MgZn (Pmma) by r2SCAN meta-GGA (remark: doubtful: the cell and its end members may not have kept one structure) -> energy of mixing from Zn and Mg in the P63/mmc structure -82.68 meV/atom